Calculated properties

LiMgHfNbO6 (#146) / G0W0 with the Bethe-Salpeter equation (from r2SCAN) / energy of the lowest-lying direct excitonic state at the G₀W₀+BSE level 4.93 eV / calculated exciton binding energy included in the optical gap 1.14 eV
Li3NbO4 (#91) / G0W0 with the Bethe-Salpeter equation (from r2SCAN) / energy of the lowest-lying direct excitonic state at the G₀W₀+BSE level 5.02 eV / calculated exciton binding energy included in the optical gap 1.26 eV
SrCdSb2O7 (Imma) / G0W0 with the Bethe-Salpeter equation (from r2SCAN) / energy of the lowest-lying direct excitonic state at the G₀W₀+BSE level 3.76 eV / calculated exciton binding energy included in the optical gap 0.26 eV
Cd2Sb2O7 (Fd-3m) / G0W0 with the Wannier-Mott model (from r2SCAN) (remark: with the binding by the Wannier-Mott model) / energy of the lowest-lying direct excitonic state at the G₀W₀+BSE level 2.59 eV